When the elementary step *SiH3N(C(CH3)(NCH(CH3)2))(CH(CH3)2) → *SiH3 + *iPr-amd on the Si termination of CoSi2(111) (iPr-amd: N,N'-diisopropylacetamidinate) is calculated with rev-vdW-DF2 (remark: this method missed its lab check; a lower, chelated state may have been missed), the reaction barrier measured from the adsorbed reactant is 0.79 eV.

When a complex of tungsten incorporated on the hafnium sublattice and lanthanum incorporated on the hafnium sublattice (W_Hf–La_Hf) in monoclinic HfO2 (charge +1, atom: O with 1 W at 1.86 Å, 1 Hf at 2.23 Å and 1 La at 2.48 Å, 1.9 Å from the defect) is calculated with HSE06 ΔSCF on r²SCAN geometries (remark: such values missed their lab check), the O 1s XPS chemical shift vs. the equivalent site in the defect-free crystal is 0.83 eV and the O 1s core-level binding energy shift relative to the average over O sites in the perfect crystal is 0.57 eV.

We ran r²SCAN+rVV10 on the etch step (*Ge)(*GeF)2GeF + HCl(g) → (*Ge)(*GeF)GeClF + *GeHF (HCl breaking the Ge-Ge chain bond) on Ge(110), with one F on each top Ge atom (1.36 nm² cell) and found that its product Ge-Cl bond length (new bond) is 2.13 Å and its product Ge-H bond length (new bond) is 1.53 Å.

When an O atom (neighbours Ga at 1.90 Å (which has 5 O), Zn at 1.91 Å (3 O), Zn at 2.08 Å (5 O), In at 2.63 Å (7 O); 2.97 Å from the defect) at interstitial H (charge -1; as H on metal; nearest metals Zn at 1.6 Å, Zn at 1.8 Å, Ga at 2.5 Å, Zn at 3.1 Å and In at 3.2 Å) in amorphous In-Ga-Zn oxide (In:Ga:Zn = 1:3:6) is calculated with LAK on r²SCAN geometries (remark: such values missed their lab check; a learned potential made the glass; usually not the lowest form at this charge), the electric quadrupole coupling constant C_Q of the O-17 nucleus is -4.06 MHz and the quadrupolar asymmetry parameter ηQ is 0.81.

We ran r²SCAN on a complex of a vacant nitrogen site and gallium incorporated on the aluminum sublattice (Va_N–Ga_Al) in AlN (μ_tot(q = 0) = 1 μB, μ_tot(q = -1) = 0 μB, q = 0 in a metastable atomic configuration) (remark: a lower electronic state was found; such barriers missed their lab check, and real ones can be far lower) and found that its classical electron trapping barrier from configuration-coordinate potential energy curves, defect charge 0 before capture is 0.02 eV and its Marcus barrier height for electron trapping at the defect with charge 0 is 0.01 eV.

We ran HSE06 on a complex of a vacant fluorine site and lanthanum incorporated on the calcium sublattice (Va_F–La_Ca) in CaF2 (Fm-3m) (minimum-energy configuration at every charge state) (remark: the supercell may bias an open shell's anisotropy; not checked against measurements) and found that its lowest principal value of the elastic dipole tensor for q = +1, EF = E_VBM (positive = expansive) is 4.6 eV, its middle of the three eigenvalues of the elastic dipole P, charge state q = +1, Fermi level pinned at the VBM, P > 0 for expansion is 5.5 eV and its most positive principal value of the elastic dipole tensor for charge state +1, Fermi level pinned at the VBM (positive for an expansive defect) is 5.5 eV.

We ran r²SCAN on an In atom (bonded to 5 O; to 6 O without the defect; 2.57 Å from the defect) at an O vacancy (charge +2; the missing O was bonded to 1 In and 3 Zn; nearest metals Zn at 2.1 Å, Zn at 2.3 Å, In at 2.6 Å, Zn at 2.9 Å and Zn at 2.9 Å) in amorphous In-Zn oxide (In:Zn = 1:2) (remark: not checked against measurements; a learned potential made the glass; without the cell's charged background, about 0.2 eV higher per unit of positive charge; with the core hole its sign may differ) and found that its initial-state In 1s core-level binding energy shift relative to the In average in the defect-free film is 0.45 eV and its initial-state ΔBE(In 1s) vs. the same atom without the defect is 0.17 eV.

When CO on a GaN(10-10) slab terminated by one NH2 per top Ga atom and one H per top N atom (coverage 1.01 per nm², reacted: CH2NO (with NH2 from the surface, on Ga)) is calculated with RPBE-D3//r²SCAN+rVV10 (remark: not checked against measurements; other products may be lower), the reactive adsorption energy from the gas (negative if exothermic) is -0.45 eV.

We ran r²SCAN molecular dynamics on the recoil ejection of ZrF2 from the surface of fluorinated monoclinic ZrO2(001) surface with 7.5 bridging fluorine atoms per square nanometre (E_kick = 13.88 eV away from the surface along its normal, on ZrF2 as a whole incl. bridging ligands, single run, 4 Zr-O and 2 F-Zr anchoring bonds, Zr 1.14 Å below the topmost atom, 1.07 nm² cell, 0 K, fragment tracked as kicked atoms with attached ligands, dissociated ones removed) and found that its F_max, restoring force on the departing fragment is 6.30 eV/Å and its rise of the departing fragment at the greatest force is 0.58 Å.

We ran LC-ωPBE-D3(BJ)/SMD//B3LYP-D4 on the aqueous cleavage of the Si-O bond of Si(CH2OH)(OH)2-OSiH3 (a cluster model of a low-k film or a silane's monolayer) by water (3 further explicit waters, in pure water, associative path) (remark: this method missed its lab check) and found that its G(reactant complex) − G(separated reactants) at 25 °C is 12.0 kJ/mol, its G_rel of the intermediate (adduct, 25 °C, separated reactants as reference) is 80.0 kJ/mol and its ΔG of the product complex vs. separated reactants (25 °C) is 26.9 kJ/mol.

When a complex of magnesium incorporated on the gallium sublattice and aluminum incorporated on the gallium sublattice (Mg_Ga–Al_Ga) in beta-Ga2O3 (C2/m) (charge +1, spin 1, on the Ga site with 6 O at a mean 2.00 Å and the Ga site with 6 O at a mean 2.00 Å, about C1 symmetry, nucleus: O with 2 Ga at 1.86 to 1.87 Å and 1 Al at 1.88 Å, 5.12 Å from the atom with the most spin) is calculated with HSE06, the integrated p spin density inside the atomic PAW sphere is 0.049 electrons.

We ran rev-vdW-DF2 on the reaction Ru(C6H6)(tmm)* → Ru(cyclo[CCHCHCHCHCH])(tmm)* + H* on Ru(0001) precovered with 7.5 CO per nm² (1.59 nm² cell, tmm: trimethylenemethane) (remark: this method missed its lab check on clean surfaces' barriers; any barrier to entering the layer is left out) and found that its transition-state energy relative to the gas-phase reactant is -1.00 eV.

We ran r²SCAN on cobalt incorporated on the tantalum sublattice (Co_Ta) in Ta5N6 (P63/mcm) (energetically preferred site among the inequivalent ones) and found that its q_Bader(Co) is 0.93 e, its Co site moment, m(Co) is 1.88 μ_B, its V_rel is -1.6 Å3, its shortest Co-N interatomic distance is 2.17 Å and its shortest Co-Ta interatomic distance is 2.78 Å.

We ran r²SCAN on platinum diffusing by the vacancy mechanism in Ta2AlC (P63/mmc) (replacing aluminum, with an aluminum-site vacancy as its partner) (remark: not checked against measurements; activation energies built on it missed their lab check) and found that its migration barrier within the (001) plane is 0.61 eV and its highest saddle-point energy for solute jumps, relative to the most stable solute–vacancy pair is 0.58 eV.

When isolated Mn(ads) at step B (triangular microfacet) of Rh(111) is calculated with transition-state theory on RPBE with PBEsol's prefactor (remark: the same calculation in r2SCAN+rVV10 missed its lab check on barriers; the prefactor is assumed, and may be tenfold off), the frequency per pathway of exchange descent at the step edge at 25 °C is 7300 s⁻¹, the frequency per pathway of exchange descent at the step edge at 100 °C is 370000 s⁻¹, the frequency per pathway of exchange descent at the step edge at 250 °C is 3.2e+07 s⁻¹ and the frequency per pathway of exchange descent at the step edge at 400 °C is 3.8e+08 s⁻¹.

When gaseous [AlI3]2 (name: aluminium triiodide dimer) is calculated with binary-encounter-Bethe (BEB) theory on G0W0 levels//ωB97X-D3(BJ) (remark: not checked against measurements), the 70 eV total electron ionisation (EI) cross-section is 37.1 Å², the 100 eV total electron ionisation (EI) cross-section is 33.6 Å², the 200 eV total electron ionisation (EI) cross-section is 24.0 Å², the 500 eV total electron ionisation (EI) cross-section is 13.0 Å² and the 1000 eV total electron ionisation (EI) cross-section is 7.61 Å².

We ran r²SCAN+rVV10 on the reaction Ga-O + NH3 → Ga-NH2 + H-O of one molecule with one Ga-O bond in amorphous phase of InGaZnO4 (activated complex, typical bond of 1.84 Å, Ga bonded to 4 O, leaving O to 2 Ga and 1 Zn at 111° and 113° to it) (remark: a learned potential made the glass; other bonds change too; the attacked bond doesn't fully break) and found that its net Bader charge of the gallium atom under attack is 1.89 e, its net atomic charge of the leaving O from Bader analysis is -1.31 e, its net Bader charge on the reacting molecule's N is -1.40 e and its Bader effective charge of the H atom that undergoes transfer is 0.60 e.

We ran HSE06-D3(BJ)//r²SCAN+rVV10 on the reaction Zn(C2H5)2(g) → ZnC2H5* + C2H5* (dissociative adsorption; ZnC2H5 goes to the Sb atom and C2H5 to the In atom) at two bonded surface atoms (bare In and bare Sb) on clean InSb (110) facet (1.80 nm² slab cell) (remark: r2SCAN+rVV10 missed its lab check on barriers) and found that its barrier height referenced to the adsorbed state is 0.52 eV, its ETS − E(separated reactants) is -0.57 eV, its reverse barrier height Eb,rev is 0.72 eV and its ΔE‡_overall, largest rise from any state to a subsequent one is 0.52 eV.

We ran RPBE//r²SCAN+rVV10 on the etch step (*AsF)(*F)2InF → the surface without it + InF3(g) (InF3 leaving; once the site has reacted with 3 F2) on clean InAs(110) surface (lateral cell area of 1.57 nm²) (remark: not checked against measurements) and found that its energy of reaction with the products at infinite separation is 0.88 eV and its E_des of the gaseous product is 0.89 eV.

We ran LAK ΔSCF on r²SCAN geometries on a Ga atom (with a share of the trapped electrons; neighbours O at 1.84, 1.91 and 2.28 Å; nearest metal Zn at 2.36 Å; 3.2 Å from the defect) at interstitial H (charge -1; as a hydroxyl; nearest metals Ga at 2.4 Å, Zn at 2.5 Å, Zn at 2.6 Å, Zn at 2.6 Å and Ga at 2.7 Å) in amorphous Ga-Zn-O with Ga:Zn = 2:1 (remark: not checked against measurements; a learned potential made the glass; metals trap two of the electrons; includes a lasting rearrangement of the glass; without the cell's charged background, about 0.2 eV higher per unit of positive charge) and found that its Ga 2p core-level binding energy shift relative to the Ga average in the defect-free film is -0.36 eV.

We ran HSE06 on a complex of magnesium incorporated on the aluminum sublattice and magnesium incorporated on the aluminum sublattice (Mg_Al–Mg_Al) in alpha-Al2O3 (charge -1, spin 1/2, about C1 symmetry, nucleus: O with 2 Al at 1.83 to 1.95 Å and 2 Mg at 2.02 to 2.29 Å, with the most spin) and found that its integrated p spin density inside the atomic PAW sphere is 0.610 electrons.

When Al(CH3CH(CH2)CH3)F* → Al(CH3CH(CH2)CH3)* + F* on the Al/Ru-terminated RuAl(110) surface is calculated with rev-vdW-DF2 (remark: this method puts whole depositions too far uphill), the reaction energy E_rxn, non-interacting separate adsorbates is 0.57 eV.

We ran PBEsol on r²SCAN geometries on zinc diffusing by the vacancy mechanism in NbAl3 (I4/mmm) (replacing aluminum, with an aluminum-site vacancy as its partner) (remark: the same calculation in r2SCAN missed its lab check) and found that its diffusion activation energy at constant vacancy concentration is 1.15 eV.

When ZrO2 (polar orthorhombic, No. 29) doped with V on 6.25% of cation sites and N on 3.12% of anion sites (zero stress, one Zr30V2O62N2 SQS supercell, best unconstrained minimum-energy path found for switching 32 f.u.) is calculated with HSE06 on r²SCAN+rVV10 geometries (remark: not checked against measurements), the transition-state energy for polarization switching, relative to the initial polar state is 20.0 meV per formula unit.

When an ordered monolayer of the alkyne C8H6 (R-C≡CH → RCC* + ½ H2, R = phenyl) on bare Al(111) (4.15 molecules per nm², 2 per cell) is calculated with rev-vdW-DF2 (remark: this kind of calculation missed its lab check), the monolayer thickness (top atom of the uncoated surface to top atom of the molecules, excluding H) is 5.8 Å.

When an O atom (bonded to 3 In at 2.07 to 2.11 Å) in amorphous In-Zn-O with In:Zn = 5:1 (pristine structure from quench run 6) is calculated with r²SCAN with semicore states (remark: such values missed their lab check; a learned potential made the glass), the electric quadrupole coupling constant C_Q of the O-17 nucleus is 5.96 MHz.

When an O atom (bonded to 1 In and 2 Ga; 2.94 Å from the defect) at an O vacancy (charge 0; the missing O was bonded to 2 Ga and 1 Zn; nearest metals Ga at 1.6 Å, Zn at 1.7 Å, Ga at 2.2 Å, Ga at 2.6 Å and In at 3.3 Å) in amorphous 1:4:1 indium-gallium-zinc oxide is calculated with r²SCAN (remark: not checked against measurements; a learned potential made the glass; with the core hole its sign may differ), the initial-state O 1s core-level binding energy shift relative to the O average in the defect-free film is 0.57 eV and the initial-state ΔBE(O 1s) vs. the same atom without the defect is 0.11 eV.

We ran r²SCAN-D4/SMD//B3LYP-D4 on peroxyacetic acid/HF oxidation of the Si-Si bond in the silicon cluster model SiH(SiH3)(OH)-SiH3, in water (multi-step oxidation pathway, 3 extra explicit waters, 1 mol L⁻¹ pre-associated etchant) (remark: this method missed its lab check; the change with temperature is unreliable) and found that its common logarithm of the transition-state theory (TST) rate per bond per second with 1 molar pre-associated etchant at 80 °C is 3.5.

When an O atom (bonded to 1 Ga and 2 Zn; 3.93 Å from the defect) at interstitial H (charge +1; as a hydroxyl; nearest metals Zn at 2.3 Å, Zn at 2.4 Å, Ga at 2.5 Å, Zn at 2.5 Å and Zn at 2.5 Å) in amorphous Ga-Zn-O with Ga:Zn = 1:2 is calculated with r²SCAN (remark: not checked against measurements; a learned potential made the glass; without the cell's charged background, about 0.2 eV higher per unit of positive charge; with the core hole its sign may differ), the initial-state O 1s core-level binding energy shift relative to the O average in the defect-free film is -0.17 eV and the initial-state ΔBE(O 1s) vs. the same atom without the defect is 0.10 eV.

When the band of the O-H stretch of hydrogen-bonded OH bonded to Si (the lower in wavenumber of 2 such; one mode per cell) at the reacting site after the step O-H* + Hf(OiPr)4 → O-Hf(OiPr)3* + iPrOH on hydroxylated α-cristobalite SiO2(101) (single silanols, 4.9 OH/nm²) (lateral cell size 1.6 nm²) is calculated with PBEsol (remark: such values missed their lab check in r2SCAN+rVV10; another conformer than in r2SCAN+rVV10; the product may have lower forms), the harmonic frequency is 2933 1/cm.

When a freestanding (101)-oriented rutile GeO2 (P42/mnm) film 6 cation layers thick (2×1 cell of 46 Å² with 1 (O → 2 Cl) exchanges per face) is calculated with r²SCAN+rVV10 (remark: not checked against measurements), the effective coordination number in cation layer 1, counted from the surface with the higher vacuum level is 4.4, the effective coordination number in cation layer 2, counted from the surface with the higher vacuum level is 6.0, the effective coordination number in cation layer 3, counted from the surface with the higher vacuum level is 6.0, the effective coordination number in cation layer 4, counted from the surface with the higher vacuum level is 6.0, the effective coordination number in cation layer 5, counted from the surface with the higher vacuum level is 6.0 and the effective coordination number in cation layer 6, counted from the surface with the higher vacuum level is 4.6.

When a single interstitial Ru atom in a-GeO2 (defect charge 0, ensemble average over cells) is calculated with r²SCAN (remark: a learned potential made the glass; an electronic state is unsure), the Bader charge of Ru at the highest-energy point of the migration path is 0.48 e, the transition-state total magnetic moment for migration is 2 μ_B, the shortest interatomic distance to Ru at the migration transition state is 2.29 Å and the deformation energy of the glass at the diffusion transition state is 1.48 eV.